First-principles data

[BEEF-vdW] BaPtGa (space group P213), neutral Ba interstitial, 24-atom cell, from the pure elements (remark: doubtful: it includes the strain energy of another functional's geometry): formation energy E_f = 2.4 eV
[optB88-vdW] Fe4Ni3 (space group P-1, no. 2), neutral vacant Ni site (site 2 of 3), 28-atom cell, Fe-rich (remark: doubtful: it includes the strain energy of another functional's geometry): formation energy E_f = 2.1 eV
[HSE06+D3(BJ)] In3GaTe2Se2 (space group R3m, no. 160), neutral vacant Te site (site 1 of 2), 32-atom cell, from the pure elements (remark: doubtful: it includes the strain energy of another functional's geometry): formation energy E_f = 2.3 eV
[SevenNet-l3i5 (machine-learned potential)] Mg2Cd2ZnTe5 (space group Cm, no. 8), neutral vacant Cd site (site 2 of 2), 40-atom cell, from the pure elements: formation energy E_f = 1.4 eV
[PBEsol] Ag2SnSb (space group P2_1/m, no. 11), neutral vacant Sn site, 32-atom cell, from the pure elements: formation energy E_f = 0.9 eV
[PBEsol] Sc5PS4 (space group Immm, no. 71), neutral vacant S site (site 2 of 2), 30-atom cell, from the pure elements: formation energy E_f = 3.9 eV
[HSE06] Mg3Cd3Zn2O8 (space group Amm2, no. 38), neutral antisite Zn on the Mg sublattice (site 3 of 3), 32-atom cell, from the pure elements (remark: doubtful: it includes the strain energy of another functional's geometry): formation energy E_f = 2.7 eV
[LDA] Ba7Sb4O (space group C2/m, no. 12), neutral vacant Ba site (site 4 of 4), 36-atom cell, from the pure elements (remark: doubtful: it includes the strain energy of another functional's geometry): formation energy E_f = 3.5 eV